crystal  space group  functional  remark  result  experiment
MgHgZn2Te4  I-42m, No. 121  r2SCAN+rVV10  -  lattice thermal conductivity κa at 300 K from r2SCAN BTE calculations 2.38 W/(m·K); κL along b at 300 K (r2SCAN, phonon BTE) 2.38 W/(m·K); r2SCAN BTE lattice thermal conductivity along c at 300 K 1.83 W/(m·K); thermal-conductivity-weighted median phonon mean free path at 300 K from r2SCAN BTE calculations 41.3 nm; isotropic average of the lattice thermal conductivity tensor at 300 K without isotopic disorder (phonon Boltzmann equation, r2SCAN meta-GGA) 2.23 W/(m·K); 4ph scattering rate Γ_4ph normalised by the total rate for heat-carrying modes at 300 K (BTE with r2SCAN force constants) 26.0 %  -
Zn2PI  I-42d  DFT (r2SCAN)  -  lattice thermal conductivity κa at 300 K from r2SCAN BTE calculations 1.03 W/(m·K); κL along b at 300 K (r2SCAN, phonon BTE) 1.03 W/(m·K); r2SCAN BTE lattice thermal conductivity along c at 300 K 1.12 W/(m·K); thermal-conductivity-weighted median phonon mean free path at 300 K from r2SCAN BTE calculations 6.7 nm; isotropic average of the lattice thermal conductivity tensor at 300 K without isotopic disorder (phonon Boltzmann equation, r2SCAN meta-GGA) 1.07 W/(m·K); 4ph scattering rate Γ_4ph normalised by the total rate for heat-carrying modes at 300 K (BTE with r2SCAN force constants) 27.2 %  -
GaAl7N8  Cm, No. 8  DFT (r2SCAN)  -  lattice thermal conductivity κa at 300 K from r2SCAN BTE calculations 124.96 W/(m·K); κL along b at 300 K (r2SCAN, phonon BTE) 147.10 W/(m·K); r2SCAN BTE lattice thermal conductivity along c at 300 K 137.63 W/(m·K); thermal-conductivity-weighted median phonon mean free path at 300 K from r2SCAN BTE calculations 654.6 nm; isotropic average of the lattice thermal conductivity tensor at 300 K without isotopic disorder (phonon Boltzmann equation, r2SCAN meta-GGA) 142.90 W/(m·K); 4ph scattering rate Γ_4ph normalised by the total rate for heat-carrying modes at 300 K (BTE with r2SCAN force constants) 2.0 %  -
CsGaS2-mC16  C2/c, No. 15  DFT (r2SCAN)  -  lattice thermal conductivity κa at 300 K from r2SCAN BTE calculations 0.94 W/(m·K); κL along b at 300 K (r2SCAN, phonon BTE) 0.47 W/(m·K); r2SCAN BTE lattice thermal conductivity along c at 300 K 3.56 W/(m·K); thermal-conductivity-weighted median phonon mean free path at 300 K from r2SCAN BTE calculations 8.6 nm; isotropic average of the lattice thermal conductivity tensor at 300 K without isotopic disorder (phonon Boltzmann equation, r2SCAN meta-GGA) 1.56 W/(m·K); 4ph scattering rate Γ_4ph normalised by the total rate for heat-carrying modes at 300 K (BTE with r2SCAN force constants) 22.0 %  -
CuGaGeTe4  I-4  r2SCAN+rVV10  -  lattice thermal conductivity κa at 300 K from r2SCAN BTE calculations 5.12 W/(m·K); κL along b at 300 K (r2SCAN, phonon BTE) 5.12 W/(m·K); r2SCAN BTE lattice thermal conductivity along c at 300 K 4.63 W/(m·K); thermal-conductivity-weighted median phonon mean free path at 300 K from r2SCAN BTE calculations 71.6 nm; isotropic average of the lattice thermal conductivity tensor at 300 K without isotopic disorder (phonon Boltzmann equation, r2SCAN meta-GGA) 5.08 W/(m·K); 4ph scattering rate Γ_4ph normalised by the total rate for heat-carrying modes at 300 K (BTE with r2SCAN force constants) 8.2 %  -
CuIn3Sb2Te2  P-4m2, No. 115  r2SCAN+rVV10  -  lattice thermal conductivity κa at 300 K from r2SCAN BTE calculations 7.62 W/(m·K); κL along b at 300 K (r2SCAN, phonon BTE) 7.62 W/(m·K); r2SCAN BTE lattice thermal conductivity along c at 300 K 5.88 W/(m·K); thermal-conductivity-weighted median phonon mean free path at 300 K from r2SCAN BTE calculations 120.9 nm; isotropic average of the lattice thermal conductivity tensor at 300 K without isotopic disorder (phonon Boltzmann equation, r2SCAN meta-GGA) 7.10 W/(m·K); r2SCAN+rVV10 four-phonon scattering fraction for heat-carrying modes at 300 K 20 %  -
BaLaGa3O7  Cmm2, No. 35  DFT (r2SCAN)  -  lattice thermal conductivity κa at 300 K from r2SCAN BTE calculations 1.97 W/(m·K); κL along b at 300 K (r2SCAN, phonon BTE) 1.68 W/(m·K); r2SCAN BTE lattice thermal conductivity along c at 300 K 1.82 W/(m·K); thermal-conductivity-weighted median phonon mean free path at 300 K from r2SCAN BTE calculations 17.6 nm; isotropic average of the lattice thermal conductivity tensor at 300 K without isotopic disorder (phonon Boltzmann equation, r2SCAN meta-GGA) 1.83 W/(m·K); 4ph scattering rate Γ_4ph normalised by the total rate for heat-carrying modes at 300 K (BTE with r2SCAN force constants) 17.9 %  -
B20 osmium monosilicide  -  DFT (r2SCAN)  -  lattice thermal conductivity κa at 300 K from r2SCAN BTE calculations 18.01 W/(m·K); κL along b at 300 K (r2SCAN, phonon BTE) 18.01 W/(m·K); r2SCAN BTE lattice thermal conductivity along c at 300 K 18.01 W/(m·K); thermal-conductivity-weighted median phonon mean free path at 300 K from r2SCAN BTE calculations 54.0 nm; isotropic average of the lattice thermal conductivity tensor at 300 K without isotopic disorder (phonon Boltzmann equation, r2SCAN meta-GGA) 18.33 W/(m·K); 4ph scattering rate Γ_4ph normalised by the total rate for heat-carrying modes at 300 K (BTE with r2SCAN force constants) 4.7 %  -
ZnTe  F-43m  r2SCAN+rVV10  -  lattice thermal conductivity κa at 300 K from r2SCAN BTE calculations 20.51 W/(m·K); κL along b at 300 K (r2SCAN, phonon BTE) 20.51 W/(m·K); r2SCAN BTE lattice thermal conductivity along c at 300 K 20.51 W/(m·K); thermal-conductivity-weighted median phonon mean free path at 300 K from r2SCAN BTE calculations 466.6 nm; isotropic average of the lattice thermal conductivity tensor at 300 K without isotopic disorder (phonon Boltzmann equation, r2SCAN meta-GGA) 21.43 W/(m·K); 4ph scattering rate Γ_4ph normalised by the total rate for heat-carrying modes at 300 K (BTE with r2SCAN force constants) 26.6 %  thermal conductivity 0.18 W/(cm K), or 18 W/(m K) (300 K, lattice part), thermal conductivity 0.18 W/(cm K) (cubic, 300 K)
Zn3Hf2O7  Cmc2_1, No. 36  DFT (r2SCAN)  -  lattice thermal conductivity κa at 300 K from r2SCAN BTE calculations 3.47 W/(m·K); κL along b at 300 K (r2SCAN, phonon BTE) 3.42 W/(m·K); r2SCAN BTE lattice thermal conductivity along c at 300 K 3.28 W/(m·K); thermal-conductivity-weighted median phonon mean free path at 300 K from r2SCAN BTE calculations 43.3 nm; isotropic average of the lattice thermal conductivity tensor at 300 K without isotopic disorder (phonon Boltzmann equation, r2SCAN meta-GGA) 3.41 W/(m·K); 4ph scattering rate Γ_4ph normalised by the total rate for heat-carrying modes at 300 K (BTE with r2SCAN force constants) 6.3 %  -
MgCd4O5  I-4  DFT (r2SCAN)  -  lattice thermal conductivity κa at 300 K from r2SCAN BTE calculations 8.32 W/(m·K); κL along b at 300 K (r2SCAN, phonon BTE) 8.32 W/(m·K); r2SCAN BTE lattice thermal conductivity along c at 300 K 6.60 W/(m·K); thermal-conductivity-weighted median phonon mean free path at 300 K from r2SCAN BTE calculations 86.3 nm; isotropic average of the lattice thermal conductivity tensor at 300 K without isotopic disorder (phonon Boltzmann equation, r2SCAN meta-GGA) 7.90 W/(m·K); 4ph scattering rate Γ_4ph normalised by the total rate for heat-carrying modes at 300 K (BTE with r2SCAN force constants) 12.8 %  -
ZrMoN2  Pnma, No. 62  r2SCAN+rVV10  without scattering by electrons; metallic, and in good metals electrons carry most of the heat; the lattice part leaves out scattering by electrons, so may be too high  lattice thermal conductivity κa at 300 K from r2SCAN BTE calculations 13.84 W/(m·K); κL along b at 300 K (r2SCAN, phonon BTE) 21.19 W/(m·K); r2SCAN BTE lattice thermal conductivity along c at 300 K 13.97 W/(m·K); isotropic average of the lattice thermal conductivity tensor at 300 K without isotopic disorder (phonon Boltzmann equation, r2SCAN meta-GGA) 18.28 W/(m·K); LTC in the direction of easiest heat flow at 300 K from the phonon Boltzmann equation at the r2SCAN level 21.19 W/(m·K)  -
AgCuAl2Te2Se2  C2, No. 5  r2SCAN+rVV10  -  lattice thermal conductivity κa at 300 K from r2SCAN BTE calculations 1.80 W/(m·K); κL along b at 300 K (r2SCAN, phonon BTE) 1.52 W/(m·K); r2SCAN BTE lattice thermal conductivity along c at 300 K 1.98 W/(m·K); thermal-conductivity-weighted median phonon mean free path at 300 K from r2SCAN BTE calculations 56.1 nm; isotropic average of the lattice thermal conductivity tensor at 300 K without isotopic disorder (phonon Boltzmann equation, r2SCAN meta-GGA) 1.84 W/(m·K); 4ph scattering rate Γ_4ph normalised by the total rate for heat-carrying modes at 300 K (BTE with r2SCAN force constants) 21.7 %  -
TlIn5S7  P2_1/m, No. 11  r2SCAN+rVV10  -  lattice thermal conductivity κa at 300 K from r2SCAN BTE calculations 0.71 W/(m·K); κL along b at 300 K (r2SCAN, phonon BTE) 1.40 W/(m·K); r2SCAN BTE lattice thermal conductivity along c at 300 K 0.58 W/(m·K); thermal-conductivity-weighted median phonon mean free path at 300 K from r2SCAN BTE calculations 7.9 nm; isotropic average of the lattice thermal conductivity tensor at 300 K without isotopic disorder (phonon Boltzmann equation, r2SCAN meta-GGA) 0.90 W/(m·K); 4ph scattering rate Γ_4ph normalised by the total rate for heat-carrying modes at 300 K (BTE with r2SCAN force constants) 12.1 %  -
Hf2ZrN4  Cmcm, No. 63  DFT (r2SCAN)  -  lattice thermal conductivity κa at 300 K from r2SCAN BTE calculations 19.88 W/(m·K); κL along b at 300 K (r2SCAN, phonon BTE) 9.94 W/(m·K); r2SCAN BTE lattice thermal conductivity along c at 300 K 8.42 W/(m·K); thermal-conductivity-weighted median phonon mean free path at 300 K from r2SCAN BTE calculations 18.7 nm; isotropic average of the lattice thermal conductivity tensor at 300 K without isotopic disorder (phonon Boltzmann equation, r2SCAN meta-GGA) 12.90 W/(m·K); 4ph scattering rate Γ_4ph normalised by the total rate for heat-carrying modes at 300 K (BTE with r2SCAN force constants) 10.2 %  -
Sc3GaO6  Cmc21  DFT (r2SCAN)  -  lattice thermal conductivity κa at 300 K from r2SCAN BTE calculations 4.57 W/(m·K); κL along b at 300 K (r2SCAN, phonon BTE) 3.27 W/(m·K); r2SCAN BTE lattice thermal conductivity along c at 300 K 5.59 W/(m·K); thermal-conductivity-weighted median phonon mean free path at 300 K from r2SCAN BTE calculations 20.6 nm; isotropic average of the lattice thermal conductivity tensor at 300 K without isotopic disorder (phonon Boltzmann equation, r2SCAN meta-GGA) 4.48 W/(m·K); 4ph scattering rate Γ_4ph normalised by the total rate for heat-carrying modes at 300 K (BTE with r2SCAN force constants) 6.5 %  -